DFT (r2SCAN) gives ScMoB4 (space group Pbam) a density ρ of 5.17 g/cm³, a signed distance to the hull of all other phases (positive above) of 120 meV/atom and a cohesive energy E$_{c}$ of 6.38 eV per atom.